First-principles data

Q: What does HSE06 give for an interfacial N dangling bond backed by three Ga, with H added, in Al2SiO5/GaN(0001) (depth 1.2 Å in the GaN, N-polar (000-1) face against Al2SiO5, interface 2) (remark: one site in one model; a metastable level; a lower structure may be missing; the carrier is trapped on other atoms nearby; this method missed its lab check)?
A: The E(+1/0) − EV, with EV of GaN is 0.81 eV.

Task: estimate the HISS result for H_i near the SiO2/GaN interfaces (polar faces of GaN) (1.6 Å into the amorphous SiO2 from interface 1, the Ga face, (0001), of GaN against SiO2, bonded to 1 O at charge +1, bonded to 1 Ga at charge -1) (remark: one site in one model; a metastable level in HSE06; the H stays a proton, with its electrons on the stack's own atoms; the same calculation in HSE06 missed its lab check).
Answer: E(+1/0) − EV, with EV of GaN 3.54 eV and E(0/-1) − EV, with EV of GaN 2.25 eV

Q: What does HISS give for an Sb atom on the Si site of a Si dangling bond backed by three N, near the interface of Si3N4 on the polar faces of GaN (N-face (000-1) GaN/a-Si3N4 interface 2, 1.0 Å into the Si3N4) (remark: one site in one model; one charge is only metastable; the glass itself may hold the carrier; the same calculation in HSE06 missed its lab check)?
A: The E(0/-1) − EV, with EV of GaN is 4.72 eV, the E(0/-2) − EV, with EV of GaN is 4.65 eV and the E(-1/-2) − EV, with EV of GaN is 4.58 eV.

Q: What does HISS give for a near-interface interstitial O atom in the Al2O3-on-GaN(0001) stack (2.2 Å into the GaN from interface 1, the Ga face, (0001), of GaN against Al2O3, bonded to 4 Ga at charge +2, bonded to 3 Ga at charge -2) (remark: one site in one model; a metastable level in HSE06; not converged with the cell's size; the same calculation in HSE06 missed its lab check)?
A: The E(-1/-2) − EV, with EV of GaN is 2.42 eV.